Computed values

At the PBE level, a (100)-oriented surface of AlAg in No. 10 (3.7-Å-thick slab) shows a density of states within about 0.2 eV of the Fermi level of 0.306 states/eV per atom.

According to PBEsol, a (111)-oriented surface of L12 Co₃Ti in No. 221 (6.1-Å-thick slab) has a density of states within about 0.2 eV of the Fermi level of 1.125 states/eV per atom, a spin polarisation near the Fermi level of -52.65 % and a largest spin moment on one atom of 1.228 μB.

According to optB88-vdW, the (100) surface of LaYSi in I4/mmm (8.9 Å film) has a density of states within about 0.2 eV of the Fermi level of 1.295 states/eV per atom.

According to PBE, a (010)-oriented surface of CoFeB₂ in No. 11 (6.0-Å-thick slab) has a density of states within about 0.2 eV of the Fermi level of 0.677 states/eV per atom, a spin polarisation near the Fermi level of -59.64 % and a largest spin moment on one atom of 1.863 μB.

According to LDA, the (11-20) surface of RuNiAl6 in P-6m2 (4.2 Å film) has a density of states within about 0.2 eV of the Fermi level of 0.373 states/eV per atom.

According to PBEsol, a (100)-oriented surface of Mo₃W₂ in No. 12 (19.2-Å-thick slab) has a density of states within about 0.2 eV of the Fermi level of 0.681 states/eV per atom.

According to r2SCAN, a (010)-oriented surface of WHfO₄ in No. 65 (7.0-Å-thick slab) has a density of states within about 0.2 eV of the Fermi level of 0.496 states/eV per atom.

According to r2SCAN, a (010)-oriented surface of WTa in No. 65 (9.3-Å-thick slab) has a density of states within about 0.2 eV of the Fermi level of 0.739 states/eV per atom.

At the PBEsol level, a (110)-oriented surface of FeMnVTi in No. 99 (8.1-Å-thick slab) (remark: doubtful) shows a density of states within about 0.2 eV of the Fermi level of 1.023 states/eV per atom.

At the r2SCAN level, a (100)-oriented surface of Co₂CeSi₂ in No. 139 (7.8-Å-thick slab) (remark: doubtful) shows a density of states within about 0.2 eV of the Fermi level of 1.018 states/eV per atom.

According to LDA, a (101̄1)-oriented surface of tr3-CaSi₂ (12.9-Å-thick slab) has a density of states within about 0.2 eV of the Fermi level of 0.426 states/eV per atom.

At the rVV10 level, the (100) surface of Hf3Ge2 in P4/mbm (10.6 Å film) shows a density of states within about 0.2 eV of the Fermi level of 0.887 states/eV per atom.